## tetragonal Ba2Mg2As2O (I4/mmm)
SOGGA results
remark: without LO-TO splitting
highest zone-center phonon frequency: 381 cm⁻¹

## orthorhombic Ge2Sn5C (Amm2)
PET-MAD-S 1.6 (machine-learned potential) results
volume: 27.0 Å³ per atom

## tetragonal CrZnAl2 (I-4m2)
HISS results
remark: doubtful: a missing or small moment may come from starting with too little spin, or none
elastic constant C33: 282.9 GPa
elastic constant C44: 120.0 GPa

## Li2Ba2ZrSe3S2 (C2/m)
PET-OMat-S (machine-learned potential) results
volume: 25.8 Å³ per atom

## ZrVWSi6 (Fmm2)
r2SCAN results
resistivity at 300 K: 26.6 μΩ cm

## triclinic Au2HPS4 (P1), +1% (001) biaxial strain
PBEsol results
volume: 22.0 Å³ per atom

## VPd2Pt (P4/mmm), -2.4% biaxial strain in the (100) plane
r2SCAN+SOC results
net magnetic moment: 0.35 μB per atom

## cubic Ir4N (Pm-3m)
optB86b-vdW results
remark: without LO-TO splitting
highest zone-center phonon frequency: 233 cm⁻¹